DFT results

Task: estimate the DD-PBE0 on HSE06 geometries result for a Ca–Ca defect pair (CaGa–CaGa) in wurtzite gallium mononitride (No. 186) (charge -1, spin 1/2, about Cs symmetry, nucleus: Ga with 4 N at 1.93 to 1.95 Å, 4.66 Å from the atom with the most spin, mean of 2 alike) (remark: the isotropic part lacks core polarization).
Answer: Fermi contact term for ⁶⁹Ga -3.41 MHz and anisotropic part (A∥ − a_iso)/2 of the ⁶⁹Ga hyperfine interaction 2.25 MHz

Q: What does PBEsol on HSE06 geometries give for a Sr dopant on a Ga site (SrGa) in beta-gallium sesquioxide (No. 12) (charge +1, spin 1, on the Ga site with 6 O at a mean 2.00 Å, about Cs symmetry, nucleus: Ga with 6 O at 1.93 to 2.08 Å, 4.11 Å from the atom with the most spin, mean of 2 alike) (remark: a lower, rearranged state exists; the isotropic part lacks core polarization)?
A: The Fermi contact term for ⁶⁹Ga is -11.9 MHz and the anisotropic part (A∥ − a_iso)/2 of the ⁶⁹Ga hyperfine interaction is 1.09 MHz.